Calculated properties

[r2SCAN] NaMoGa2F6 (Fm-3m): formation energy = -2.2 eV/atom
[PET-OMAD-S (machine-learned potential)] Mg2Si2P3As (C2): formation energy = -0.4 eV/atom
[SCAN] Zr5CN4 (P-6m2) (remark: doubtful: it includes the strain energy of another functional's geometry): formation energy = -1.3 eV/atom
[rVV10] HfZrMoTe6 (P3m1): formation energy = -0.5 eV/atom
[PBEsol] Na2AcLaSe4 (P2/m): formation energy = -1.7 eV/atom
[PBEsol] NaBiSeTe (R3m): formation energy = -0.6 eV/atom
[r2SCAN] OsSi4P4 (P1): formation energy = -0.4 eV/atom
[r2SCAN+D3(BJ)+SOC] TaNbCSe2 (C2/m) (remark: doubtful: it includes the strain energy of another functional's geometry): formation energy = -0.9 eV/atom
[LDA] CdZn3TeSSe2 (Amm2) (remark: doubtful: it includes the strain energy of another functional's geometry): formation energy = -0.5 eV/atom
[LDA] Au2AgNiIn2 (C2) (remark: doubtful: it includes the strain energy of another functional's geometry): formation energy = -0.1 eV/atom
[PBEsol] Y2GaSi2 (Immm): formation energy = -0.8 eV/atom
[AM05] CuInSiSe4 (I-4): formation energy = -0.4 eV/atom
[PBEsol] Mg2Hg4Se5S (Cm) (remark: doubtful: it relaxed to a cell whose proportions differ from the given one's by over 8%): formation energy = -0.5 eV/atom
[r2SCAN-L] Cu4PtAl5 (P4/mmm): formation energy = -0.3 eV/atom
[r2SCAN] TaAl (P-6m2): formation energy = -0.2 eV/atom; vs lab value: TaAl (phase not stated): formation enthalpy = -19.2 kcal/mol (298 K)
[r2SCAN+D3(BJ)] BeMg3SeS3 (Cm) (remark: doubtful: it includes the strain energy of another functional's geometry): formation energy = -1.5 eV/atom
[vdW-DF-C09] Ga3AlN2P2 (P3m1) (remark: doubtful: it includes the strain energy of another functional's geometry): formation energy = -0.4 eV/atom
[HSE06] In2PSb (R3m) (remark: doubtful: it includes the strain energy of another functional's geometry): formation energy = -0.2 eV/atom
[r2SCAN] BeSiBiSb (Cc): formation energy = 0.2 eV/atom
[r2SCAN+D3(BJ)-ATM] SrAg2GaSi (I4mm): formation energy = -0.3 eV/atom
[LDA] Ti2Ru2CN (Imm2) (remark: doubtful: it includes the strain energy of another functional's geometry): formation energy = -0.6 eV/atom
[mBEEF] Li2HgSiS3Te (Cm): formation energy = -0.9 eV/atom
[r2SCAN] La2AgSi (Fm-3m): formation energy = -0.5 eV/atom
[HSE06] RbMgSbCl6 (P312): formation energy = -1.6 eV/atom
[N12] Ta5WN6 (P-6): formation energy = -0.9 eV/atom
[r2SCAN+D4] ZnGa2O4 (Imma): formation energy = -2.0 eV/atom
[LDA] RbSi (P3m1) (remark: doubtful: it includes the strain energy of another functional's geometry): formation energy = 0.1 eV/atom
[r2SCAN] Au6Zn2Cu (P-1): formation energy = -0.1 eV/atom
[rVV10] HfTiNbSe6 (R3): formation energy = -1.0 eV/atom
[HSE06] Ag5H4F (R-3m): formation energy = 0.0 eV/atom
[PET-OMAD-S (machine-learned potential)] CdZn3S3Se (P3m1): formation energy = -0.7 eV/atom
[PBEsol] Y3ScAu4 (P4/mmm): formation energy = -0.9 eV/atom